Simulation summary

formula & space group & system & theory & result \\
\hline
WNbSi4 & I41/amd & (001) surface, 4.0 Å film & DFT-PBEsol & surface formation energy 2.5 J m⁻² \\
In2Bi & P-6m2 & (11-20) surface, 13.6 Å film & DFT-PBE & near-Fermi-level density of states (DOS, window half-width ≈ 0.2 eV) 0.513 states/eV per atom \\